Q: What does DFT (r2SCAN) give for MoAs2 (molybdenum diarsenide) in C2/m ((001) plane strained biaxially by +3.6%, remaining dimensions unchanged)?
A: The mean distance to the nearest neighbour is 2.614 Å, the shortest distance from As to its first shell of neighbours is 2.552 Å and the longest distance from As to its first shell of neighbours is 3.049 Å.

Q: What does r2SCAN+D3(BJ) give for TaNb2MoS8 in Pmm2 (under uniaxial strain of +1% in the [100] direction, other dimensions fixed)?
A: The mean distance to the nearest neighbour is 2.447 Å, the shortest distance from S to its first shell of neighbours is 2.425 Å and the longest distance from S to its first shell of neighbours is 2.478 Å.

Task: estimate the DFT (r2SCAN) result for BaGe7P10 in P1 (constrained to the BaSi7P10 lattice).
Answer: mean distance to the nearest neighbour 2.349 Å and mean distance from the Ge site to its 4 nearest neighbours 2.310 Å

Q: What does DFT (r2SCAN) give for PtAgF6 in R-3 (under uniaxial strain of +3% in the [1-100] direction, other dimensions fixed)?
A: The mean distance to the nearest neighbour is 1.977 Å, the shortest distance from F to its first shell of neighbours is 1.936 Å and the longest distance from F to its first shell of neighbours is 1.936 Å.

Q: What does DFT (r2SCAN) give for Zr8Co3Cu in C222 ((010) plane strained biaxially by +1%, remaining dimensions unchanged)?
A: The mean distance to the nearest neighbour is 2.713 Å, the shortest distance from Zr to its first shell of neighbours is 2.679 Å and the longest distance from Zr to its first shell of neighbours is 3.530 Å.

Task: estimate the DFT (PBEsol) result for MoPt2Co in Cmcm (constrained to the MoRh2Co lattice).
Answer: mean distance to the nearest neighbour 2.571 Å and mean distance from the Pt site to its 12 nearest neighbours 2.645 Å

Task: estimate the DFT (r2SCAN) result for SbO2 (antimony tetroxide) in I41/amd (constrained to the BiO2 lattice).
Answer: mean distance to the nearest neighbour 2.232 Å and mean distance from the Sb site to its 6 nearest neighbours 2.233 Å

Q: What does DFT (r2SCAN) give for A15 niobium-tin ((110) plane strained biaxially by -3%, remaining dimensions unchanged)?
A: The mean distance to the nearest neighbour is 2.650 Å, the shortest distance from Nb to its first shell of neighbours is 2.566 Å and the longest distance from Nb to its first shell of neighbours is 3.266 Å.

Task: estimate the hybrid DFT (HSE06) result for Na2Se5 in C2/m ([001]–[010] shear strain: +0.75%).
Answer: mean distance to the nearest neighbour 2.590 Å, shortest distance from Na to its first shell of neighbours 3.025 Å and longest distance from Na to its first shell of neighbours 3.616 Å

Task: estimate the r2SCAN+D3(BJ) result for 1T-Nb2CS2 in P-3m1 ([1-100]–[0001] shear strain: +2.25%).
Answer: mean distance to the nearest neighbour 2.333 Å, shortest distance from C to its first shell of neighbours 2.231 Å and longest distance from C to its first shell of neighbours 2.234 Å

Q: What does DFT (PBEsol) give for VAu2 in Immm (on the lattice of TaAu2)?
A: The mean distance to the nearest neighbour is 2.779 Å and the mean distance from the V site to its 12 nearest neighbours is 2.871 Å.

Q: What does HSE06+D3 give for Sb2AsS2 in C2/m ((100) plane strained biaxially by +4.5%, remaining dimensions unchanged)?
A: The mean distance to the nearest neighbour is 2.443 Å, the shortest distance from As to its first shell of neighbours is 2.430 Å and the longest distance from As to its first shell of neighbours is 2.724 Å.

Q: What does DFT (r2SCAN) give for ScIn3C3 in P63/mmc (constrained to the ScGa3C3 lattice)?
A: The mean distance to the nearest neighbour is 2.104 Å and the mean distance from the In site to its first shell of neighbours is 2.097 Å.

Q: What does hybrid DFT (HSE06) give for Cs2Sr2PAs in P4mm (-2.25% biaxial strain in the (001) plane, other dimensions held)?
A: The mean distance to the nearest neighbour is 3.219 Å, the shortest distance from Cs to its first shell of neighbours is 3.534 Å and the longest distance from Cs to its first shell of neighbours is 3.554 Å.

Task: estimate the DFT (PBEsol) result for VSn4 in I-42m (under uniaxial strain of +2% in the [100] direction, other dimensions fixed).
Answer: mean distance to the nearest neighbour 2.737 Å, shortest distance from V to its first shell of neighbours 2.737 Å and longest distance from V to its first shell of neighbours 2.754 Å

Task: estimate the DFT (r2SCAN) result for NiP2 (nickel diphosphide) in Pa-3 (constrained to the PtP2 lattice).
Answer: mean distance to the nearest neighbour 2.278 Å and mean distance from the Ni site to its 6 nearest neighbours 2.399 Å

Task: estimate the DFT (PBEsol) result for δ-vanadium nitride (constrained to the TiN lattice).
Answer: mean distance to the nearest neighbour 2.103 Å and mean distance from the V site to its 6 nearest neighbours 2.103 Å

Task: estimate the DFT (PBEsol) result for Ti3PbO in Cmcm (constrained to the Zr3PbO lattice).
Answer: mean distance to the nearest neighbour 2.348 Å and mean distance from the Ti site to its 2 nearest neighbours 2.185 Å

Q: What does DFT (PBEsol) give for Dy2S2Te in I4/mmm (on the lattice of Ce2S2Te)?
A: The mean distance to the nearest neighbour is 2.851 Å and the mean distance from the Dy site to its 4 nearest neighbours is 2.645 Å.

Q: What does DFT (r2SCAN) give for Co2Cu5Ni5 in C2/m (constrained to the Co2Pt5Ni5 lattice)?
A: The mean distance to the nearest neighbour is 2.580 Å and the mean distance from the Cu site to its 12 nearest neighbours is 2.627 Å.

Task: estimate the DFT (r2SCAN) result for ZrPdCuIn in F-43m (on the lattice of TiPdCuIn).
Answer: mean distance to the nearest neighbour 2.735 Å and mean distance from the Zr site to its 8 nearest neighbours 2.735 Å

Q: What does DFT (r2SCAN) give for InGa2TiP4 in P-42m (constrained to the InGa2AlP4 lattice)?
A: The mean distance to the nearest neighbour is 2.387 Å and the mean distance from the Ti site to its 4 nearest neighbours is 2.411 Å.

Task: estimate the DFT (PBEsol) result for CrMnAs2 in Pmn21 ((100) plane strained biaxially by +1%, remaining dimensions unchanged).
Answer: mean distance to the nearest neighbour 2.373 Å, shortest distance from Cr to its first shell of neighbours 2.372 Å and longest distance from Cr to its first shell of neighbours 2.901 Å

Task: estimate the DFT (r2SCAN) result for Y2Cu2Se in P-6m2 (constrained to the Y2Cu2Te lattice).
Answer: mean distance to the nearest neighbour 2.800 Å and mean distance from the Se site to its 6 nearest neighbours 3.116 Å

Task: estimate the DFT (PBEsol) result for Rb4AgI5 in Immm (constrained to the Rb4KI5 lattice).
Answer: mean distance to the nearest neighbour 3.489 Å and mean distance from the Ag site to its 6 nearest neighbours 3.349 Å

Task: estimate the DFT (r2SCAN) result for WMo2TaO8 in P2/m ([100]–[001] shear strain: +1.12%).
Answer: mean distance to the nearest neighbour 1.981 Å, shortest distance from Ta to its first shell of neighbours 2.009 Å and longest distance from Ta to its first shell of neighbours 2.022 Å

Task: estimate the DFT (r2SCAN) result for Zr3NbAl2C2 in P3m1 ((0001) plane strained biaxially by +2%, remaining dimensions unchanged).
Answer: mean distance to the nearest neighbour 2.465 Å, shortest distance from C to its first shell of neighbours 2.242 Å and longest distance from C to its first shell of neighbours 2.314 Å

Q: What does DFT (PBEsol) give for Th3P4-type Sm3S4 (constrained to the La3S4 lattice)?
A: The mean distance to the nearest neighbour is 2.879 Å and the mean distance from the Sm site to its 8 nearest neighbours is 2.983 Å.

Q: What does hybrid DFT (HSE06) give for PbHfO3 (lead hafnate) in Ima2 ([001]–[010] shear strain: +1.5%)?
A: The mean distance to the nearest neighbour is 2.112 Å, the shortest distance from O to its first shell of neighbours is 2.019 Å and the longest distance from O to its first shell of neighbours is 2.514 Å.

Task: estimate the DFT (PBEsol) result for CsAuMnTe2 in Cmme (120° magnetic spiral).
Answer: mean distance to the nearest neighbour 2.874 Å

Q: What does DFT (r2SCAN) give for InGa2 in I4/mmm ((001) plane strained biaxially by +3%, remaining dimensions unchanged) (remark: doubtful: the k-mesh, or the interpolation on it, may be too coarse)?
A: The mean distance to the nearest neighbour is 2.970 Å, the shortest distance from Ga to its first shell of neighbours is 2.864 Å and the longest distance from Ga to its first shell of neighbours is 3.483 Å.

Q: What does r2SCAN+D3(BJ) give for MoF6 in Pnma?
A: The mean distance to the nearest neighbour is 1.836 Å, the shortest distance from Mo to its first shell of neighbours is 1.834 Å and the longest distance from Mo to its first shell of neighbours is 1.839 Å.